CsCl-type ScZn(110), 11.7 Å film | WC | calculated band gap: 0.00 eV
RbScS$_{2}$(11-20) (R-3m), 9.5 Å film | HSE06 | calculated band gap: 2.75 eV
BaMgAu$_{2}$Al$_{2}$(11-20) (P-3m1), 6.7 Å film | PBEsol | calculated band gap: 0.00 eV
Ag$_{2}$In$_{2}$STe$_{3}$ (C2) | PBEsol (remark: doubtful: the gap is so narrow that the bands may be crossed or inverted) | calculated band gap: 0.11 eV